First-principles data

r2SCAN+rVV10 gives Ba2Rh4GaSn (#164) a ρ_calc of 7.54 g/cm³, a formation energy ΔEcp relative to the most competing phases of 65 meV per atom, a cohesion energy of 4.76 eV per atom and a density of states at the Fermi energy of 0.35 per eV per atom.

r2SCAN meta-GGA gives EuPt3B (#227) a ρ_calc of 13.54 g/cm³, a formation energy ΔEcp relative to the most competing phases of 333 meV per atom, a cohesion energy of 5.58 eV per atom and a density of states at the Fermi energy of 0.91 per eV per atom.